First-principles data

| formula | symmetry | case | theory | remark | result | experiment |
|---|---|---|---|---|---|---|
| V3GaC (vanadium gallium carbide) | Cmcm | Si substituting for C, on 1 of 6 sublattice sites | r²SCAN+SOC | - | substitution energy 3.56 eV | - |
| Ba-Pt-Zn compound BaPtZn3 | Cmc2_1 | - | r²SCAN | - | energy of formation -0.45 eV/atom | - |
| Nb8In | I4/mmm | (110) surface, 6.9 Å film | r²SCAN | - | density of states within about 0.2 eV of the Fermi level 1.376 states/eV per atom | - |
| Ti3Nb2C2N3 | I4/mmm | - | GGA-PBEsol | - | bulk modulus 302 GPa | - |
| ordered Mg0.5Zn0.5Ga2O4 | R3m | neutral vacant O site (next to 3 Ga and 1 Mg), periodic cell with 28 atoms | GGA-PBEsol | - | calculated widest gap near the Fermi level 1.637 eV; calculated gap between filled and empty levels 1.637 eV | undoped Mg0.5Zn0.5Ga2O4 (alloy, spinel, Fd-3m): optical gap 4.75 eV (single crystal, pseudo-direct, optical absorption) |
| In2Al2BAs5 | R3m | (11-20) surface, 4.0 Å film | HSE | doubtful: it includes the strain energy of another functional's geometry | surface energy 0.35 J/m2 | - |
| InAl4As3Sb2 | Cm | neutral In-on-As antisite (site 2 of 3), 30-atom cell | sX-LDA | doubtful | calculated widest gap near the Fermi level 0.389 eV; net spin moment of the cell 2 μB | - |
| Sr-Mg-In compound SrMg5In2 | Immm | Ge substituting for In, on 1 of 6 sublattice sites | r²SCAN | - | lattice constant a 4.517 Å; lattice constant b 8.472 Å; lattice constant c 10.91 Å; mean distance from the doped site to its 7 nearest neighbours 2.854 Å; change in volume per atom -2.230 % | - |
| GaAlO3 | Cm | Hg substituting for Ga (site 2 of 3), 1 in 9 | r²SCAN | - | substitution energy 5.50 eV | - |
| Cs2PdH4 (cesium palladium hydride) | P4_2/mnm | (100) surface, 15.3 Å thick film | BEEF-vdW | - | electron affinity 1.77 eV | - |
| Ba-Pt-Ga compound Ba3Pt7Ga2 | C2/m | - | rev-vdW-DF2 | - | density of states within about 0.4 eV of the Fermi level 0.390 states/eV per atom | - |
| ordered YTa0.5Nb0.5Si | P-4m2 | neutral H interstitial, periodic cell with 24 atoms | r²SCAN+SOC | - | density of states within about 0.4 eV of the Fermi level 0.623 states/eV per atom | - |
| Sc-Zr-Rh compound ScZrRh2 | Fm-3m | (110) surface, 9.1 Å thick film | r²SCAN | - | density of states within about 0.2 eV of the Fermi level 0.500 states/eV per atom | - |
| NaNiO2 (sodium nickel oxide) | P2_1/c | (010) surface, 4.5 Å thick film | r²SCAN+rVV10 | - | largest spin moment on one atom 1.161 μB | - |
| PbCd2SeTe2 | Cm | - | r²SCAN | - | hole mass (harmonic mean over directions) 0.669 m_e | - |
| NaOsO3 | Pnma | (001) surface, 10.6 Å film | MACE-MPA-0 (machine-learned potential) | - | surface energy 1.01 J/m2 | - |
| Sc5C (scandium carbide) | R-3m | (11-20) surface, 8.1 Å thick film | HSE | - | calculated band gap 0.00 eV | - |
| Ru-Fe-Co-Ga compound RuFeCoGa | F-43m | Ni substituting for Co, on 1 of 8 sublattice sites | r²SCAN | - | lattice constant a 5.845 Å; mean distance from the doped site to its 8 nearest neighbours 2.549 Å; change in volume per atom -0.005 % | - |
| CaAl4 | I4/mmm | (100) surface, 10.7 Å film | HISS | - | density of states within about 0.2 eV of the Fermi level 0.249 states/eV per atom | - |
| Ba-Ti-Bi compound BaTiBi3 | P6_3/mmc | (10-10) surface, 6.5 Å thick film | PBEsol+DMFT | - | largest lasting moment of a d shell in the paramagnet 0.271 μB; largest instantaneous moment of a d shell 1.589 μB; mass enhancement of the quasiparticles 1.113 | - |
| V8Ru | I4/mmm | (101) surface, 8.4 Å film | BLYP | - | work function 2.98 eV | - |
| LaCuS2 (lanthanum copper sulfide) | P3m1 | (11-20) surface, 6.1 Å thick film | TASK | - | ionization energy 3.81 eV | - |
| BaMnCO3F2 | P63/m | neutral Mn vacancy, 48-atom cell | HSE | doubtful | calculated widest gap near the Fermi level 1.200 eV | - |
| Mn-Fe-Co compound MnFe2Co3 | Cmmm | (010) surface, 6.0 Å thick film | SOGGA | - | work function 4.91 eV | - |